ScSbF6 (space group C2, No. 5) | r2SCAN+rVV10 | ΔE_f: -3.37 eV per atom
AlTaWO7 (space group Cc) | r2SCAN+rVV10 | ΔE_f: -2.84 eV per atom
Ga3Ge2 (space group R-3m, No. 166) | r2SCAN | ΔE_f: 0.05 eV per atom
CoNbAs (space group Pnma, No. 62) | r2SCAN | ΔE_f: -0.50 eV per atom
Cu2Mn3 (space group I4/mmm, No. 139) | r2SCAN | ΔE_f: -0.07 eV per atom
In2Co3P4 (space group P21/m, No. 11) | r2SCAN+rVV10 | ΔE_f: -0.32 eV per atom
Ni2FeRe (space group C2/m, No. 12) | r2SCAN | ΔE_f: -0.02 eV per atom
BiBa2RbTe (space group Pnma, No. 62) | r2SCAN+rVV10 | ΔE_f: -1.32 eV per atom
IrCo19Y4 (space group Cmmm, No. 65) | r2SCAN | ΔE_f: -0.12 eV per atom
CoBTe3 (space group P-3, No. 147) | r2SCAN+rVV10 | ΔE_f: 0.03 eV per atom
ScMnCdHoO6 (space group R3, No. 146) | r2SCAN+U | ΔE_f: -2.81 eV per atom
IrGa2O6 (space group P42/mnm, No. 136) | r2SCAN | ΔE_f: -1.44 eV per atom
VRhS3 (space group P3m1, No. 156) | r2SCAN+rVV10 | ΔE_f: -0.81 eV per atom
ZrNiN2 (space group Pnma, No. 62) | r2SCAN | ΔE_f: -0.89 eV per atom
MgTe (space group Pm-3n, No. 223) | r2SCAN+rVV10 | ΔE_f: -0.89 eV per atom [experimental value: MgTe (wurtzite (B4), P63mc): formation enthalpy -208 kJ/mol, or -1.08 eV/atom (298 K)]
Ga2N (space group P3m1, No. 156) | r2SCAN | ΔE_f: -0.39 eV per atom